crystal & symmetry & system & functional & remark & result \\
\hline
C₂CaO₈Zn₃ & #11 & - & HSE06 & - & calculated min. direct gap 4.90 eV \\
AsCsNi & #62 & (103) slab & r²SCAN & perhaps lowered by a distortion & specific surface energy 0.3 J/m2 \\